First-principles data

Crystal & Symmetry & Case & Theory & Result & experiment \\
\hline
LiTlS2 & I-42d, no. 122 & - & r²SCAN+rVV10 & density 4.91 g/cm^3; energy relative to the most stable decomposition products -18 meV per atom; E_coh 3.28 eV/atom & - \\
Cd3Sn & R-3m & - & r2SCAN & density 8.09 g/cm^3; energy relative to the most stable decomposition products 93 meV per atom; E_coh 1.52 eV/atom; D(EF) 0.35 per eV per atom & - \\
MgSiF6 & P312, no. 149 & - & r2SCAN & density 3.37 g/cm^3; energy relative to the most stable decomposition products 32 meV per atom; E_coh 5.04 eV/atom & - \\
BaCaTaN3 & Cc, no. 9 & - & r2SCAN & density 5.88 g/cm^3; energy relative to the most stable decomposition products 33 meV per atom; E_coh 5.77 eV/atom & - \\
V2O5 & C2/m, no. 12 & - & r²SCAN+U & density 3.38 g/cm^3; energy relative to the most stable decomposition products 11 meV per atom & V2O5 (shcherbinaite, Pmmn): density 3.36 g/cm³ (synthetic) \\
YNiZnSi2 & P4/nmm, no. 129 & - & r2SCAN & density 5.68 g/cm^3; E_coh 4.63 eV/atom; D(EF) 0.262 per eV per atom & - \\
Na6Cu3Ti2GeO12 & P-1, no. 2 & - & r²SCAN+U & density 4.49 g/cm^3; energy relative to the most stable decomposition products 41 meV per atom & - \\
RaMoO4 & P21/c, no. 14 & - & r²SCAN+U & density 6.67 g/cm^3; energy relative to the most stable decomposition products 64 meV per atom & - \\
ScPt2Be3 & P6/mmm, no. 191 & - & r2SCAN & density 9.63 g/cm^3; energy relative to the most stable decomposition products 53 meV per atom; E_coh 5.25 eV/atom; D(EF) 0.46 per eV per atom & - \\
Ge2S3 & P63/mmc, no. 194 & - & vdW-DF-cx & density 4.16 g/cm^3; energy relative to the most stable decomposition products 40 meV per atom; D(EF) 0.27 per eV per atom & - \\
ordered Zr0.75Ti0.25O2 & P1, no. 1 & - & r2SCAN & density 5.43 g/cm^3; energy relative to the most stable decomposition products 22 meV per atom; E_coh 7.32 eV/atom & - \\
YTc2Si2 & I4/mmm, no. 139 & - & r²SCAN+rVV10 & density 6.68 g/cm^3; energy relative to the most stable decomposition products 65 meV per atom; E_coh 6.11 eV/atom; D(EF) 0.88 per eV per atom & - \\
Cu3VO4 & I-42m & - & r²SCAN+U & density 5.40 g/cm^3 & - \\
MnCoSi & P63/mmc & no spin & r2SCAN & density 7.41 g/cm^3; E_coh 4.22 eV/atom; D(EF) 2.056 per eV per atom & - \\
MnGeO4 & Cmmm, no. 65 & - & r2SCAN & density 5.70 g/cm^3; energy relative to the most stable decomposition products 4 meV per atom; E_coh 4.96 eV/atom & - \\
Ta5Se8 & Pmma & - & r²SCAN+rVV10 & density 9.51 g/cm^3; energy relative to the most stable decomposition products -12 meV per atom; E_coh 5.78 eV/atom; D(EF) 0.25 per eV per atom & - \\